[hybrid DFT (HSE06)] Mg2Cd2ZnS5 (space group Imm2), Te substituting for S (site 5 of 5), 1 in 15 (remark: doubtful: it includes the strain energy of another functional's geometry): substitution energy = 1.07 eV
[DFT (PBEsol)] Cs4TeSeO8 (space group Cmmm): mean electron mass = 0.63 electron masses
[DFT (r2SCAN)] HfTi5C3N3 (space group P4mm), neutral C-on-N antisite (site 3 of 3), 48-atom cell, from the pure elements: defect formation energy = 1.57 eV
[DFT (r2SCAN)] rhombohedral Mg3Zn4S2Se5 (space group R3m), V_Zn[0] (site 3 of 4), periodic cell with 42 atoms (remark: doubtful: the moment doesn't fit the electron count, so bands are partly filled on this k-mesh): net spin moment of the cell = 1.747 μB, largest spin moment on one atom = 0.302 μB